{"formula": "wurtzite-structure GaN with 16.7% of its cation sites occupied by Gd", "case": "fully relaxed Ga40Gd8N48 supercell, one special quasi-random structure", "xc": "LDA", "remark": "not checked against measurements", "piezoelectrically stiffened longitudinal sound velocity along the c axis [km/s]": 6.68}
{"formula": "4H-SiC", "case": "nearest-neighbor O_i–O_C pair, 4H polytype, charge 0, C1 but nearly Cs symmetry, local vibrational mode: the highest of 3, an asymmetric Si-O-Si stretch", "xc": "RPBE at r2SCAN's lattice", "wave number within the harmonic approximation [cm-1]": 1097}
{"formula": "wurtzite AlN", "sg": "P63mc, #186", "case": "La_Al, neutral defects, 1 × 10²⁰ cm⁻³, directionally averaged", "xc": "HSE06 (partly with r2SCAN force constants) + T-matrix and Boltzmann transport", "remark": "the same calculation in r2SCAN missed its lab check; from a small supercell, whose images affect the defect strongly", "lattice thermal conductivity suppression (1 − κ_L/κ_L,0) at 300 K [%]": 69, "increase in inverse thermal conductivity at 300 K [m K/kW]": 6.4}
{"formula": "dissociation of adsorbed cyclo[CH(SiCl)CHCHCHCH] into adsorbed Cp and adsorbed SiCl on Si-terminated C54-TiSi2(111)", "xc": "RPBE//rev-vdW-DF2", "remark": "not checked against measurements; the surface itself rearranges", "reaction energy for separately adsorbed reactants and products [eV]": 0.01}
{"formula": "CH2CNH adsorbate on IrSi(011) with Si termination, indexed with axes b < a < c", "xc": "r2SCAN+rVV10//rev-vdW-DF2", "remark": "the same calculation in rev-vdW-DF2 missed its lab check on binding energies", "ΔG of adsorption at 200 °C and a pressure of 10 Pa, harmonic adsorbate model [eV]": -1.48, "ΔG of adsorption at 300 °C and a pressure of 10 Pa, harmonic adsorbate model [eV]": -1.18, "ΔG of adsorption at 400 °C and a pressure of 10 Pa, harmonic adsorbate model [eV]": -0.89}
{"formula": "gaseous As(vinyl)3", "case": "name: trivinylarsine", "xc": "CCSD(T)//ωB97X-D3(BJ)", "remark": "not checked against measurements", "IP_vert [eV]": 8.71, "adiabatic ionization energy [eV]": 7.93}
{"formula": "B atom transfer from adsorbed BBB to the Al-terminated θ-CuAl2(001) surface, leaving B2*", "xc": "RPBE//rev-vdW-DF2", "remark": "the saddle has no imaginary mode on a rigid slab", "energy barrier for the surface reaction from the adsorbed initial state [eV]": 0.64}
{"formula": "Ir", "sg": "Fm-3m", "case": "free-standing 1.33 nm thick (111) film, 6 atomic layers", "xc": "RPBE on rescaled r2SCAN geometries", "remark": "not checked against measurements", "excess energy with respect to bulk at 0 K [eV/atom]": 0.284, "excess energy per unit nominal surface area at 0 K [J/m2]": 2.09}
{"formula": "interstitial N solute at the [001] Σ5 (210) symmetric tilt grain boundary in C1 NiSi2", "case": "1 solute atom per 1.30 nm²", "xc": "RPBE", "remark": "not checked against measurements", "E_seg at the most stable site, relative to a bulk NiSi2 interstitial site (negative = bound) [eV]": -2.26}
{"formula": "a free-standing (011) film of 8 cation layers cut from polar orthorhombic (Pca21) HfO2", "case": "polar axis c, with 1 × (F⁻ added on the positive face and H⁺ added on the negative face) per 37 Å² cell", "xc": "HSE06 on r2SCAN+rVV10 geometries", "remark": "not checked against measurements; sensitive to the arrangement of H; the k-mesh can miss a band edge", "E_ea relative to the bulk conduction-band edge (positively polarised face) [eV]": 3.40, "χ (bulk CBM, P⁻ surface) [eV]": 0.66}
{"formula": "isolated neutral Pd–La atom pair", "case": "lowest state identified, negative values mean the lanthanum end is negative", "xc": "scalar-relativistic r2SCAN", "dipole moment at a separation of 0.8 Å [D]": -0.06, "dipole moment at a separation of 0.9 Å [D]": 2.92, "dipole moment at a separation of 1 Å [D]": 1.51, "dipole moment at a separation of 1.1 Å [D]": 4.03, "dipole moment at a separation of 1.2 Å [D]": 5.38, "dipole moment at a separation of 1.3 Å [D]": 6.10}
{"formula": "the reaction Al(C2H5)Cl2* → AlCl2* + C2H5* on Al/Co-terminated CoAl(110)", "xc": "optB88-vdW//rev-vdW-DF2", "remark": "this method puts whole depositions too far uphill", "reaction energy for separately adsorbed reactants and products [eV]": -0.10}